{"formula": "brookite TiO2", "sg": "Pbca", "case": "(010) surface, 13.8 Å film", "xc": "PBEsol", "surface energy [J/m2]": 1.04, "expt.": "TiO2 (brookite, Pbca): mean surface energy = 1 J/m² (calorimetry)"}
{"formula": "(110)-oriented zinc-blende mercuric selenide surface", "case": "film 15.5 angstroms in thickness", "xc": "PBEsol", "electron affinity [eV]": 5.24}